Computed values

formula & symmetry & method & result \\
\hline
monoclinic BaSb$_2$O$_6$ & C2/m & GGA-PBEsol & conduction-band effective mass 0.43 m₀ \\
orthorhombic Cu$_2$AuZr & Pmm2 & MS2 & DOS near E$_F$ (about ±0.2 eV) 0.518 states/eV per atom; mean magnitude of the group velocity on the Fermi surface 4.997 10⁵ m/s \\
In2PSb & R3m & PET-MAD-S 1.6 (machine-learned potential) & VRH shear modulus G 23.82 GPa; Young's modulus E in the Hill approximation 61.97 GPa; elastic stiffness coefficient c$_{11}$ 86.38 GPa; elastic stiffness coefficient c$_{12}$ 34.94 GPa; elastic stiffness coefficient c$_{13}$ 31.25 GPa; elastic stiffness coefficient c$_{33}$ 98.81 GPa \\
antiperovskite Li$_3$TeH & - & LDA & lowest optical phonon frequency at Γ (imaginary shown as negative) 196.9 cm^-1; direction-averaged optical dielectric constant 6.702; directionally averaged long-wavelength refractive index 2.589; birefringence n$_∥$ − n$_⊥$ relative to the optic axis 0.000 \\